Calculated properties

antiperovskite Co3CuN was studied in LDA (remark: doubtful), where its shear modulus (Hill average) equals 107.2 GPa, its Young's modulus (Hill average) equals 281.4 GPa, its elastic constant C11 equals 450.7 GPa, its elastic constant C12 equals 149.9 GPa, its elastic constant C44 equals 85.21 GPa and its Poisson's ratio (Hill average) equals 0.313.
Ag1 La2 Y1 (I4/mmm) was studied in PET-OMat-S (machine-learned potential), where its shear modulus (Hill average) equals 20.11 GPa, its Young's modulus (Hill average) equals 50.46 GPa, its elastic constant C11 equals 60.30 GPa, its elastic constant C12 equals 23.08 GPa, its elastic constant C13 equals 25.00 GPa and its elastic constant C33 equals 44.51 GPa.
B2 In1 N4 Sc1 (I-42m) was studied in MACE-MPA-0 (machine-learned potential), where its shear modulus (Hill average) equals 61.89 GPa, its Young's modulus (Hill average) equals 169.8 GPa, its elastic constant C11 equals 301.9 GPa, its elastic constant C12 equals 179.2 GPa, its elastic constant C13 equals 161.6 GPa and its elastic constant C33 equals 386.5 GPa.
NbAlCo2 (Amm2) was studied in PET-OMat-S (machine-learned potential), where its shear modulus (Hill average) equals 73.78 GPa, its Young's modulus (Hill average) equals 193.8 GPa, its Poisson's ratio (Hill average) equals 0.313, its longitudinal speed of sound in a polycrystal equals 6.041 km/s, its transverse speed of sound in a polycrystal equals 3.152 km/s and its elastic Debye temperature equals 443.2 K.
Within PET-OMat-S (machine-learned potential), Ir8Co (I4/mmm) is found to have a shear modulus (Hill average) of 200.7 GPa, a Young's modulus (Hill average) of 495.7 GPa, an elastic constant C11 of 602.1 GPa, an elastic constant C12 of 128.8 GPa, an elastic constant C13 of 205.3 GPa and an elastic constant C33 of 524.5 GPa.
Hg2 Mn2 Se1 Te3 (Cm) was studied in MACE-MPA-0 (machine-learned potential), where its shear modulus (Hill average) equals 12.68 GPa, its Young's modulus (Hill average) equals 34.49 GPa, its Poisson's ratio (Hill average) equals 0.359, its longitudinal speed of sound in a polycrystal equals 3.098 km/s, its transverse speed of sound in a polycrystal equals 1.451 km/s and its elastic Debye temperature equals 150.8 K.
Within optB86b-vdW, vanadium arsenide (VAs) (I41md) is found to have a shear modulus (Hill average) of 90.34 GPa, a Young's modulus (Hill average) of 227.0 GPa, an elastic constant C11 of 254.3 GPa, an elastic constant C12 of 142.3 GPa, an elastic constant C13 of 102.1 GPa and an elastic constant C33 of 212.5 GPa.
Al2 Hg1 Te4 (P-42m) was studied in r2SCAN, where its shear modulus (Hill average) equals 17.29 GPa, its Young's modulus (Hill average) equals 44.37 GPa, its elastic constant C11 equals 51.58 GPa, its elastic constant C12 equals 34.73 GPa and its elastic constant C13 equals 22.92 GPa.